harmonic transition-state theory on rev-vdW-DF2 predicts that Al(CH₃CH(CH₂)CH₃)2* → Al(CH₃CH(CH₂)CH₃)* + CH₃CH(CH₂)CH₃* on the Al/Ni-terminated NiAl(110) surface (remark: this method missed its lab check on barriers; the saddle has no imaginary mode on a rigid slab) has a log10 of the forward rate constant in s⁻¹ (200 °C) of 6.7, a log10 of the forward rate constant in s⁻¹ (300 °C) of 7.6, a log10 of the forward rate constant in s⁻¹ (400 °C) of 8.2 and a log10 of the backward rate constant in s⁻¹ (300 °C, per site at unit coverages) of 11.0.
HSE06-D3(BJ)//r²SCAN+rVV10 predicts that the reaction Mo(C6H6)2 → Mo(C6H6)* + C6H6 on dimerized Si(100)-(2×1) surface saturated with one H atom per dimer atom (1.18 nm² periodic slab model) (remark: r2SCAN+rVV10 missed its lab check on barriers; a lower path may exist; other bonds change too; the saddle covers only part of the step) has an activation barrier (from the adsorbed state) of 1.84 eV.
HSE06 ΔSCF on r²SCAN geometries predicts that a Sn–F defect pair (Sn_Si–F_O) in low quartz (silica) (charge +1, atom: O with 1 Si at 1.63 Å and 1 Sn at 1.91 Å, 1.8 Å from the defect) (remark: such values missed their lab check) has a core-level O 1s binding-energy shift (relative to the perfect crystal) of 0.60 eV.
r²SCAN+rVV10 gives the reaction Co(CO)3* + CO(g) → Co(CO)4* at the added Co atom (originally bonded to 3 Co) on Co(0001) with an adatom (1.31 nm² cell) (remark: not checked against measurements; a state may be metastable) a reaction energy of the ligand's uptake of -1.74 eV.
r²SCAN predicts that an In atom (bonded to 5 O; 3.95 Å from the defect) at interstitial H (charge -1; as a hydroxyl; nearest metals Zn at 2.6 Å, Ga at 2.6 Å, In at 2.8 Å, Ga at 2.9 Å and Zn at 3.3 Å) in amorphous In-Ga-Zn oxide (In:Ga:Zn = 3:2:1) (remark: such values missed their lab check, which had only other elements; a learned potential made the glass; metals trap two of the electrons, and in HSE06 such forms are almost never as stable as charge +1; includes a lasting rearrangement of the glass) has a quadrupole coupling C_Q of ¹¹⁵In of 217 MHz and a field-gradient asymmetry η of 0.81.
RPBE on rescaled rev-vdW-DF2 geometries gives the inward O diffusion step at the CoAl(110) surface terminated by Al and Co (7 O adatoms per cell (10.3 per nm²), the least tightly bound one going from its lowest-energy adsorbed state to its lowest-energy absorbed state up to 2.15 Å deep, the rest staying on the surface) (remark: not checked against measurements; magnetic, but relaxed without spin) an overall barrier (without zero-point energy) of 1.44 eV.
DD-PBE0 on HSE06 geometries predicts that a P substitutional on N in beta-silicon nitride (charge -1, spin 1/2, on the N site with 3 Si at a mean 1.74 Å, about C1 symmetry, nucleus: Si with 3 N at 1.75 to 1.76 Å, 1 P at 2.18 Å and 1 Si at 2.45 Å, with the most spin) (remark: this charge is never the stable one; the isotropic part lacks core polarization) has an isotropic ²⁹Si hyperfine coupling a of -273 MHz and an axial ²⁹Si hyperfine coupling b (A∥ = a + 2b) of -34.2 MHz.
RPBE//rev-vdW-DF2 gives NH₂ adsorbed on the Si-terminated NbSi₂(101̄2) surface (remark: the same calculation in rev-vdW-DF2 missed its lab check) a formation energy (against NH3(g) and H2(g)) of -0.79 eV.
r²SCAN+rVV10//rev-vdW-DF2 predicts that the reaction Ir(CH2CCH2)(CO)3* → Ir(CO)3* + CH2CCH2* on Si-terminated IrSi(011) (axes b < a < c) (remark: this method puts whole depositions too far uphill) has a reaction energy (each species adsorbed separately) of -0.33 eV.
PBE0-D3(BJ) predicts that gaseous YPhCl2 has a Y-C distance (centre to ligand) of 2.265 Å, a Y-Cl distance (centre to ligand) of 2.452 Å, an intrinsic atomic orbital charge on the central Y of 1.27 e and a Bader charge on the central Y of 2.10 e.
r²SCAN+rVV10 predicts that SF4 adsorbed on Ru(0001), with a quarter layer of O in hcp hollows (2×2) (coverage 0.99 per nm², intact) (remark: not checked against measurements; at best metastable, as a reacted form is lower in r2SCAN+rVV10; a bond of the surface opens) has an adsorption energy (negative if bound) of -0.93 eV.
r²SCAN-D4/SMD//B3LYP-D4 gives the aqueous cleavage of the Si-O bond of SiF3-OAs(OH)2 (a cluster model of arsenic-doped oxide) by OH⁻ (3 further explicit waters, etchant at 1 mol/L, a second alternative to the lowest path found, associative path) (remark: this method missed its lab check) a Gibbs energy barrier at 25 °C (largest rise from the reactants or any minimum reached first) of 53.4 kJ/mol.
r²SCAN predicts that an O atom (neighbours Zn at 1.96 Å (which has 5 O), In at 2.19 Å (5 O), In at 2.22 Å (6 O), In at 2.41 Å (5 O); 2.69 Å from the defect) at interstitial H (charge 0; as H on metal; nearest metals In at 2.4 Å, Zn at 2.7 Å, Zn at 2.8 Å, Zn at 3.0 Å and In at 3.1 Å) in amorphous InGaZnO_x (In/Ga/Zn molar ratio 3/1/2) (remark: a learned potential made the glass; the structure isn't a minimum in HSE06; this form is never the stable one in HSE06) has an isotropic ¹⁷O hyperfine coupling of -7.4 MHz, a principal ¹⁷O hyperfine value (smallest in size) of 2.1 MHz, a principal ¹⁷O hyperfine value (middle in size) of 2.5 MHz and a principal ¹⁷O hyperfine value (largest in size) of -26.8 MHz.
scalar-relativistic r²SCAN gives a free pair of neutral lithium and sulfur atoms (lowest of the calculated electronic states) a highest occupied orbital energy (0.05 Å apart) of -2.44 eV, a highest occupied orbital energy (0.07 Å apart) of -2.40 eV, a highest occupied orbital energy (0.1 Å apart) of -2.39 eV, a highest occupied orbital energy (0.125 Å apart) of -2.40 eV, a highest occupied orbital energy (0.15 Å apart) of -2.42 eV and a highest occupied orbital energy (0.2 Å apart) of -1.56 eV.
HSE06-D3(BJ)//r²SCAN+rVV10 predicts that the etch step (*Ge)3GeH + HF(g) → (*Ge)2GeHF + *GeH (HF breaking the Ge-Ge back bond) on H-terminated Ge(111) (one H per surface Ge atom) (lateral cell size: 1.25 nm²) (remark: its k-points omit Γ, so the gap may be too wide) has a theoretical gap of the thin slab with its surface states (before the step) of 1.82 eV, a highest occupied level of the slab (before the step, relative to vacuum) of -4.86 eV, a lowest unoccupied level of the slab (before the step, relative to vacuum) of -3.04 eV, a theoretical gap of the thin slab with its surface states (at the transition state) of 1.80 eV and a theoretical gap of the thin slab with its surface states (with the products adsorbed) of 1.81 eV.
B3LYP-D4/C-PCM with no outer waters predicts that aqueous [VOF(OH)2] (tetrahedral, singlet) has a highest harmonic wavenumber of 3741 cm-1.
LAK on r²SCAN geometries gives an O atom (bonded to 2 In and 2 Zn; 3.12 Å from the defect) at interstitial H (charge -1; as H on metal; nearest metals In at 1.9 Å, In at 2.1 Å, In at 2.8 Å, In at 2.8 Å and Zn at 2.9 Å) in amorphous InGaZnO₄ with a low mass density of 4.75 g cm⁻³ (remark: such values missed their lab check; a learned potential made the glass; the structure isn't a minimum in HSE06; usually not the lowest form at this charge; the sign means little, as η is near 1) a quadrupole coupling C_Q of ¹⁷O of 1.86 MHz.
LAK on r²SCAN geometries gives an In atom (bonded to 6 O; to 7 O without the defect; 3.97 Å from the defect) at interstitial H (charge -1; as H on metal; nearest metals In at 1.8 Å, In at 2.1 Å, In at 3.1 Å, In at 3.5 Å and In at 3.7 Å) in amorphous ternary oxide containing indium and gallium in a mole ratio of 3 to 1 (remark: such values missed their lab check, which had only other elements; a learned potential made the glass; usually not the lowest form at this charge) a quadrupole coupling C_Q of ¹¹⁵In of -96 MHz.
r²SCAN with HSE06 band edges gives interstitial Pd in ZrO2 in P42/nmc (remark: a lower state may be missing; less sure for a partly filled d or f shell; an unsure finite-size correction; the host's gap may be too narrow) a transition level above valence band (+4/+2) of 2.11 eV and a transition level below conduction band (+4/+2) of 3.60 eV.
transition-state theory on r²SCAN+rVV10 gives the reaction C6H5* + H2 → C6H6 + H* at a full inhibitor layer of benzenethiol (bound by PhSH → C6H5* + S* + ½ H2; 2.0 per nm²) on bare Mo(110) (1.54 nm² cell, gas at 10 Pa) (remark: this method missed its lab check on layers' densities and losses) a Arrhenius activation energy of desorption of the gaseous product (250 °C) of 2.46 eV, a log10 of the prefactor of desorption of the gaseous product in s⁻¹ (250 °C) of 17.4 and a log10 of the rate constant of desorption of the gaseous product in s⁻¹ (250 °C) of -6.3.
PW6B95-D3(BJ)//ωB97X-D3(BJ) predicts that the gas-phase reaction Si(CH3)3(N(CH3)2) + HOSiH2OSiH2OH → Si(CH3)3(OSiH2OSiH2OH) + HN(CH3)2 (second reactant: a molecular model of a pair of neighbouring silanols; surface modeled: silica) (remark: not checked against measurements) has a reaction enthalpy at 298 K of -76.9 kJ/mol.
r²SCAN predicts that an Ir substitutional on Al in alpha-aluminum oxide in R3̄c, no. 167 (spin state with total moment 2 μB for defect charge +2 and 1 μB for defect charge +1) (remark: this method missed its lab check) has a transition level above valence band (+2/+1) of 0.59 eV and a transition level below conduction band (+2/+1) of 6.56 eV.
binary-encounter-Bethe (BEB) theory on Hartree-Fock orbitals with an ωB97M-V threshold predicts that gaseous Pb(OH)2 (name: dihydroxolead) (remark: not checked against measurements; too low, as an outer core shell is left out) has a peak total electron-impact ionization cross section of 7.34 Å² and an electron energy at the peak of the ionization cross section of 79 eV.
r²SCAN+rVV10 predicts that the band of the Zn-O stretch of OH bonded to Zn (mixed with the torsion of OH bonded to Zn; 4 modes per cell) on hydroxylated WZ ZnO(101̄0) (per nm²: 3.0 terminal OH, 3.0 μ-OH, 3.0 H₂O) (slab model with a cell area of 1.3 nm²) (remark: such values missed their lab check in r2SCAN+rVV10) has a harmonic wavenumber (intensity-weighted mean) of 482 cm-1 and a harmonic wavenumber with D in place of H of 465 cm-1.
r²SCAN+rVV10 predicts that one Zn atom on free-standing monolayer h-BN with a Stone-Wales defect (where it lands from above, in a periodic sheet of 72 atoms) (remark: the atom heals the defect) has a highest filled level relative to the vacuum (on the atom's side) of -6.07 eV and a lowest empty level relative to the vacuum (on the atom's side) of -1.06 eV.
r²SCAN+rVV10 predicts that one CO molecule in amorphous SiBCN with 8 at.% H (Si₂₈B₂₄N₅₄C₈H₁₀ model) (in the ring of 8 Si, 3 B and 11 N atoms forming one cell's bottleneck, centered 2 Å from the closest atom of the undeformed glass, with a closest contact of 2.20 Å between O and H) (remark: not checked against measurements; the glass is a bond-switching model; for the intact gas, which may also react with the glass) has a barrier to permeation (highest point of the easiest path through the glass, relative to the free gas) of 0.98 eV and a zero-point correction to the barrier to permeation of 0.05 eV.
r²SCAN with half a core hole gives an O atom (neighbours Ga at 1.88 Å (which has 5 O), In at 2.09 Å (5 O), In at 2.23 Å (6 O)) in amorphous InGaZnO_x (In/Ga/Zn molar ratio 2/2/1) (pristine, quenched model 1, 1 eV broadening, energies calibrated against the measured ZnO peak) (remark: not checked against measurements; a learned potential made the glass) a peak cross-section of the O K-edge absorption (1st of 2 peaks) of 0.80 Mb and a peak cross-section of the O K-edge absorption (2nd of 2 peaks) of 0.99 Mb.
PBE0-D3(BJ)//ωB97X-D3(BJ) gives the gas-phase dissociation IrCp(chd) → Ir(chd) + Cp (chd: 1,3-cyclohexadiene) (remark: not checked against measurements) a bond dissociation energy at 0 K of 5.45 eV.
DD-r²SCAN gives a Mn substitutional on Hf in baddeleyite-type hafnia (spin state with total moment 4 μB for defect charge +1 and 3 μB for defect charge 0) (remark: the spin is unsure; from an extrapolated curve; such values missed their lab check) a relaxation energy (charge +1, from the geometry of charge 0) of 1.12 eV and a Huang Rhys factor (charge +1, from the geometry of charge 0) of 33.
r²SCAN+rVV10 gives tricarbonyl(trimethylenemethane)ruthenium adsorbed on a full inhibitor layer of acetic acid (bound by AcOH + OH* → C2H3O2* + H2O; 5.7 per nm²) on OH-covered wurtzite CoO(0001) (5.7 bridging OH/nm²) as a model for the native oxide on Co (1.40 nm² periodic slab model) (remark: not checked against measurements) a molecular adsorption energy (negative if bound) of -0.42 eV.
HSE06+rVV10 on r²SCAN+rVV10 geometries gives isolated Ir atom on suspended pristine bilayer SiO₂ (hexagonal) (remark: not checked against measurements; the top is a crossing of two electronic states; assumes that the spin changes freely) a barrier to pass through the sheet from its deepest site of 1.22 eV.
HISS predicts that Al_Zn + H near the interface of amorphous HfO₂ on amorphous InGaZn₄O₇ (6.8 Å into the a-InGaZn₄O₇ from interface 1) (remark: one site in one model; shallow levels aren't counted) has a stable charge across the gap of amorphous InGaZn4O7 of 2 e.